TiSi₂ in Cmcm, no. 63, gallium impurity atoms dissolved, element-rich limits at μ_i = μ_i(pure element) or where a vacancy formation energy reaches zero, other compounds neglected by PBEsol on r²SCAN geometries (remark: the same calculation in r2SCAN missed its lab check) -> equilibrium activation energy for diffusion by the Si vacancy mechanism, relative to its most stable site (Ti-rich limit) 0.84 eV, activation energy for Si-vacancy-mediated diffusion at equilibrium under Si-rich conditions, referenced to the most stable site 1.85 eV
non-crystalline In–Ga–Zn oxide with [In]:[Ga]:[Zn] = 1:3:2, Zn atom (bonded to 4 O; 3.76 Å from the defect) at interstitial H (charge -1; as H on metal; nearest metals Zn at 1.8 Å, In at 2.0 Å, Zn at 2.0 Å, Ga at 3.1 Å and Zn at 3.6 Å) by HSE06 on r²SCAN geometries (remark: such values missed their lab check; a learned potential made the glass; usually not the lowest form at this charge; includes a lasting rearrangement of the glass) -> C_Q (e²qQ/h) of ⁶⁷Zn 14.5 MHz